Calculations on monoclinic Sr4LaFe4CrO15 (Cm, #8) with r²SCAN+U yield a bulk modulus divided by modulus of rigidity of 1.72, a P-wave velocity V_P of 6.94 km/s, a speed of sound (transverse waves) of 3.97 km/s, a Debye-averaged speed of sound of 4.41 km/s, a θ_D of 579 K and a theoretical minimum κ_L of 1.6 W m-1 K-1.
Calculations on Ca5PdAg4 (P4/mmm) with r²SCAN (remark: metallic, and in good metals electrons carry most of the heat) yield a bulk modulus divided by modulus of rigidity of 2.30, a P-wave velocity V_P of 3.70 km/s, a speed of sound (transverse waves) of 1.94 km/s, a Debye-averaged speed of sound of 2.17 km/s, a θ_D of 223 K and a theoretical minimum κ_L of 0.50 W m-1 K-1.
With r²SCAN, we obtain for tetragonal Nb5Pd4Si4 (I4/m, #87) (remark: metallic, and in good metals electrons carry most of the heat) a bulk modulus divided by modulus of rigidity of 2.24, a P-wave velocity V_P of 6.20 km/s, a speed of sound (transverse waves) of 3.28 km/s, a Debye-averaged speed of sound of 3.66 km/s, a θ_D of 438 K and a theoretical minimum κ_L of 1.1 W m-1 K-1.
With r²SCAN, we obtain for trigonal Sc3PtCu2 (P-3m1, #164) (remark: metallic, and in good metals electrons carry most of the heat) a bulk modulus divided by modulus of rigidity of 2.56, a P-wave velocity V_P of 4.83 km/s, a speed of sound (transverse waves) of 2.45 km/s, a Debye-averaged speed of sound of 2.74 km/s, a θ_D of 317 K and a theoretical minimum κ_L of 0.81 W m-1 K-1.
Calculations on La4SeS3 (Cmmm) with r²SCAN+rVV10 (remark: metallic, and in good metals electrons carry most of the heat) yield a bulk modulus divided by modulus of rigidity of 2.08, a P-wave velocity V_P of 4.85 km/s, a speed of sound (transverse waves) of 2.62 km/s, a Debye-averaged speed of sound of 2.93 km/s, a θ_D of 294 K and a theoretical minimum κ_L of 0.64 W m-1 K-1.
Calculations on orthorhombic BaSrGa4 (Immm, #71) with r²SCAN (remark: metallic, and in good metals electrons carry most of the heat) yield a bulk modulus divided by modulus of rigidity of 1.35, a P-wave velocity V_P of 4.16 km/s, a speed of sound (transverse waves) of 2.54 km/s, a Debye-averaged speed of sound of 2.81 km/s, a θ_D of 277 K and a theoretical minimum κ_L of 0.57 W m-1 K-1.
Calculations on tetragonal Nb2MoIn (P4/mmm, #123) with r²SCAN (remark: metallic, and in good metals electrons carry most of the heat) yield a bulk modulus divided by modulus of rigidity of 2.73, a P-wave velocity V_P of 5.22 km/s, a speed of sound (transverse waves) of 2.59 km/s, a Debye-averaged speed of sound of 2.91 km/s, a θ_D of 329 K and a theoretical minimum κ_L of 0.84 W m-1 K-1.
With r²SCAN, we obtain for CaUO4 (R-3m) a bulk modulus divided by modulus of rigidity of 2.31, a P-wave velocity V_P of 5.72 km/s, a speed of sound (transverse waves) of 3.00 km/s, a Debye-averaged speed of sound of 3.35 km/s, a θ_D of 428 K and a theoretical minimum κ_L of 1.2 W m-1 K-1.